DFT results

* Co(0001) (clean surface), ordered monolayer of the phosphonic acid C11H26NO3P (R-PO(OH)2 → RPO3H* + ½ H2, R = 11-aminoundecyl), grafting density 3.17 molecules/nm², 1 per simulation cell: r2SCAN+rVV10 on rev-vdW-DF2 geometries (remark: not checked against measurements; uncertain by about 0.2 μB) change in spin moment of the ferromagnetic slab upon adsorption 0.4 μB per molecule
* amorphous In-Ga-Zn oxide (In:Ga:Zn = 2:3:1), O atom (bonded to 1 In and 2 Ga; to 1 In, 2 Ga and 1 Zn without the defect; 3.19 Å from the defect) at interstitial H (charge +1; as a hydroxyl; nearest metals Ga at 2.3 Å, In at 2.6 Å, In at 2.7 Å, In at 2.9 Å and In at 2.9 Å): HSE06 on r2SCAN geometries (remark: such values missed their lab check; a learned potential made the glass) ¹⁷O quadrupolar coupling constant C_Q 5.13 MHz
* Cl-terminated Si(100)-(2×1) (one Cl per dimer atom), one impact of a neutral 25 eV Ne atom, 0° incidence, line of flight 1.91 Å from Si located 1.2 Å under the top and 0.14 Å from Si located 2.5 Å under the top, surface temperature 0 K, at the frame of greatest force on the projectile: r2SCAN molecular dynamics (remark: one trajectory, not a mean) net force on the projectile 41.3 eV/Å, internuclear distance between the projectile and the closest Si atom 1.22 Å, projectile's kinetic energy 3.76 eV
* corundum (alumina), Cd_Al defect, charge +1, spin 1, about C3 symmetry, nucleus: Al with 6 O at 1.84 to 2.01 Å, 2.01 Å from the atom with the most spin: HSE06 hybrid DFT (remark: the isotropic part lacks core polarization) smallest-magnitude principal component of A(²⁷Al) -5.82 MHz, intermediate-magnitude principal value of the ²⁷Al hyperfine tensor -6.32 MHz, principal ²⁷Al hyperfine coupling of largest magnitude -6.32 MHz